compound; symmetry; system; experimental value; method; remark; result
WMo5; P4/mmm; -0.8% uniaxial strain along [001]; -; DFT (PBEsol); -; volume 15 Å³ per atom
AgH4SbO4; P2/m; -; -; PBE+D3(BJ); -; hole mass (harmonic mean over directions) 1.621 m_e
CsLiSnN2; P-4m2; -; -; PBEsol+D3(BJ); -; electron effective mass 0.21 electron masses
ordered MoSe0.5Te1.5; P-6m2; -; -; GLLB-SC; -; electron effective mass 0.67 electron masses
VSbCl; P3m1; on the lattice of TaSbCl; -; PBE+D3(BJ); -; magnetic moment 0.4 μB per atom
SnCO4; I-4; +2.4% biaxial strain in the (001) plane, other dimensions held; -; PBE0@PBE; -; computed band gap 5.1 eV
fluorite-type PtSn2; -; -; a = 6.41 Å (fluorite type); DFT (PBEsol); -; "density 10.67 g/cm³; mean distance to the nearest neighbour 2.796 Å; lattice constant a 6.458 Å; mean distance from the Pt site to its 8 nearest neighbours 2.796 Å"
NaNbN2; R-3m; +1% biaxial strain in the (0001) plane; -; DFT (PBEsol); -; computed smallest direct gap 1.286 eV
SbGaS2Te; Imm2; at 1 GPa; -; PBE0; -; computed band gap 1.0 eV
PbHfO2S; P4/mmm; at 6 GPa; -; DFT (PBE); -; volume 17 Å³ per atom
antimony selenide (Sb2Se3); -; freestanding sheet; -; PET-MAD-S 1.6 (machine-learned potential); without LO-TO splitting; highest zone-center phonon 205 cm⁻¹
zinc-blende HfC; F-43m; -; -; DFT (LDA); -; volume 15 Å³ per atom